Computed values

BSi2P (I-42d), +2.4% uniaxial strain along [100]; PBEsol on HSE06 bands+SOC (remark: doubtful); directionally averaged electron mobility at 300 K 877.0 cm²/(V s); electron mobility along the stress direction at 300 K 1260 cm²/(V s); mean electron mobility transverse to the applied stress at 300 K 685.3 cm²/(V s); Tr(μh)/3 at T = 300 K 1175 cm²/(V s); hole mobility parallel to the applied stress at 300 K 1170 cm²/(V s); average μh normal to the stress axis at 300 K 1178 cm²/(V s)
Hg7Se6Te (R3m), at a pressure of 1 GPa; GGA-PBEsol; softest optical mode frequency at q = 0 (negative if unstable) 12.63 cm^-1